With DFT-PBEsol, we obtain for a freestanding sheet of ZrSSe (remark: doubtful) an E_vac − E_VBM of 5.74 eV.
Calculations on Sr2NiIn2O6 (#64) with PBE+U yield a volume of 14.9 Å³ per atom.
With GLLB-SC, we obtain for Al3B4N7 (#8) (at 4 gigapascals) an electron effective mass m* of 0.62 m0.
Calculations on AuBr (gold(I) bromide) (#141) (at 6 gigapascals) with WC yield a calculated band-gap energy of 0.99 eV.